Computed values

- MgCu2SiS4 in Pmn2_1, B on the Si site (BSi), substituted fraction x = 1/4: WC (remark: doubtful: it includes the strain energy of another functional's geometry) energy of substitution 1.00 eV
- Ir7Cu in Fm-3m, Au on the Cu site (AuCu), substituted fraction x = 1/4: r2SCAN+SOC energy of substitution 1.16 eV
- ZnN6 in C2, Bi on the Zn site (BiZn), substituted fraction x = 1/6: AM05 (remark: doubtful: it includes the strain energy of another functional's geometry) energy of substitution 2.32 eV
- Zr3Au2Al in Fd-3m, Ti on the Zr site (TiZr), substituted fraction x = 1/12: LDA (remark: doubtful: it includes the strain energy of another functional's geometry) energy of substitution 0.39 eV
- hexagonal niobium diboride, Ni on the Nb site (NiNb), substituted fraction x = 1/8: PET-OMat-S (machine-learned potential) energy of substitution 2.14 eV
- Cu2Al2STe3 in C2, Sb on the S site (SbS), substituted fraction x = 1/4: HSE06 (remark: doubtful: it includes the strain energy of another functional's geometry) energy of substitution 2.42 eV
- RuAl2 in I4/mmm, vanadium on the Al site, substituted fraction x = 1/18: r2SCAN energy of substitution 1.29 eV
- Sb2Se2Te in R3m, Si on the Te site (SiTe), substituted fraction x = 1/7: r2SCAN+rVV10 energy of substitution 1.98 eV
- A15 Ta3Au in Pm-3n, Fe substituting for Au, 1 in 8: PBEsol energy of substitution -0.23 eV
- Ge2As2Te5 in P-3m1, vanadium on the Ge site, substituted fraction x = 1/8: r2SCAN+rVV10 energy of substitution -0.94 eV
- K3ZrNb2O9 in P-3m1, Ta substituting for Nb, 1 in 6: HSE06 energy of substitution -0.78 eV
- Pt4Cu3Al in C2/m, Au on the Pt site (AuPt), substituted fraction x = 1/16: HSE06 energy of substitution 0.49 eV
- Sc10In3Te3 in P-62m, Sn substituting for In, 1 in 6: PBEsol energy of substitution -0.77 eV
- TaPd in P4/nmm, Au on the Pd site (AuPd), substituted fraction x = 1/16: SevenNet-l3i5 (machine-learned potential) energy of substitution 0.40 eV
- Sr2CaRuO6 in P2_1/c, Ir on the Ru site (IrRu), substituted fraction x = 1/4: r2SCAN+D3(BJ) (remark: doubtful: it includes the strain energy of another functional's geometry) energy of substitution 0.52 eV
- rock-salt barium oxide in Fm-3m, Si on the O site (SiO), substituted fraction x = 1/27: r2SCAN+D3(BJ) energy of substitution 8.67 eV